A (100)-oriented surface of tetragonal Eu1 K1 Na1 Nb1 O5 in No. 129 (film 11.3 angstroms in thickness) was studied in DFT (PBEsol), where its surface energy equals 0.74 J/m2.

YCo2SiP in I4mm was studied in OFR2, where its density of states within about 0.4 eV of the Fermi level equals 0.588 states/eV per atom, its spin polarisation near the Fermi level equals 24.02 % and its largest spin moment on one atom equals 0.346 μB.

Within DFT-LDA, the (110) surface of Mg4Au3Ga in P4/mmm (4.6 Å film) is found to have a density of states within about 0.2 eV of the Fermi level of 0.422 states/eV per atom.

The neutral argon interstitial in tetragonal BaCa₂LaCu intermetallic in No. 123 (30 atoms per supercell) was studied in HSE06 hybrid DFT, where its density of states within about 0.4 eV of the Fermi level equals 0.883 states/eV per atom.

Within PET-OMat-S (machine-learned potential), a zinc atom occupying a mercury lattice site (site 3 of 3) in monoclinic Hg3 S1 Se2 in No. 9 (substitution level 1/18) is found to have a substitution energy of -1.02 eV.

tetragonal CaAg₂Zn₂ intermetallic in No. 139 was studied in DFT-LDA, where its density of states within about 0.4 eV of the Fermi level equals 0.435 states/eV per atom.

V3FePt12 in P4/mmm was studied in HSE06 hybrid DFT, where its density of states within about 0.4 eV of the Fermi level equals 0.432 states/eV per atom, its spin polarisation near the Fermi level equals 4.64 % and its largest spin moment on one atom equals 3.869 μB.

Within MACE-MPA-0 (machine-learned potential), a titanium atom occupying a niobium lattice site in monoclinic LaNb₂Fe₉ intermetallic in No. 12 (substitution level 1/6) is found to have a substitution energy of -0.39 eV.